Simulation summary

crystal; space group; case; theory; remark; result
As3 Ir1 Rh5; I-4m2; -; r2SCAN; -; net magnetic moment μ 0.00 μB per atom
Ba5 Nb2 O11; C2/c; -; r2SCAN; -; "rigidity modulus 39 GPa; modulus of elasticity in tension 100 GPa"
LaMg8; I4/mmm; (101) surface; r2SCAN; -; γ_surf 0.87 J m-2
Se4 Zr5; I4/m; -; r2SCAN; -; net magnetic moment μ 0.00 μB per atom
LiTi2Ta6Nb10C15S6; C2/m; -; r2SCAN; -; incompressibility 121 GPa
F6 In1 Lu1; R-3; -; r2SCAN; -; net magnetic moment μ 0.00 μB per atom
Cl1 Er1 O4 W1; C2/m; F_O center; the study of a defect in HSE06 (on r²SCAN's structures); 4f levels left out; "HSE06 acceptor ionisation energy of the defect, measured from the top of the valence band 3.96 eV; ionisation energy of the defect's deepest level with respect to the nearer band edge (HSE06) 1.37 eV; dopant donor level below the CBM (HSE06) 1.37 eV"
NiGe2F6; Pa-3; -; r²SCAN+U; -; "ρ_calc 3.61 g/cm^3; energy above the convex hull of competing phases 29 meV atom⁻¹"
K8W3S7; R-3; -; r2SCAN; -; net magnetic moment μ 0.00 μB per atom
MnTiF8; C2/m; -; r²SCAN+rVV10; -; incompressibility 35 GPa
Ba1 O6 Sr1 Te1 Zn1; P4/nmm; -; HSE06; -; calculated Eg 2.99 eV
As1 B3 O6; C2/c; -; r2SCAN; -; calculated Eg 5.49 eV
Ca1 La2 O6 Pd1; P21/c; -; r2SCAN; -; calculated Eg 2.28 eV
Ir4 K12 O17; Pmm2; -; r2SCAN; -; first-step weight loss due to O2 release 1.1 %
Fe1 Ni5 O6; C2/m; -; r²SCAN+U; -; V/N 9.3 Å3/atom
As2SeS2; C2/m; -; r²SCAN+rVV10; -; enthalpy of formation -0.12 eV atom⁻¹
CaSn; Cmcm; -; PBEsol; -; calculated Eg 0.00 eV
Ca2 Pt1(1 0 0); Pnma; -; r2SCAN; -; γ_surf 0.69 J m-2
titanium pyrophosphate; P63/m; -; r2SCAN; -; enthalpy of formation -2.68 eV atom⁻¹
Mg4 O5 Zn1; Cmcm; -; HSE06; -; calculated Eg 4.58 eV
N4 Sc1 Ti5(2 -2 1); P-1; -; r2SCAN; -; γ_surf 1.85 J m-2
B12 Mn31 Sc1 Si8(0 0 1); Pm; -; r2SCAN; -; r2SCAN molecular adsorption energy of N2 -1.82 eV
Al1 C1 Mn2; P63/mmc; -; r2SCAN; -; "rigidity modulus 111 GPa; modulus of elasticity in tension 271 GPa"
In3 O20 Rb2 Re5; C2/c; -; r2SCAN; -; calculated Eg 2.28 eV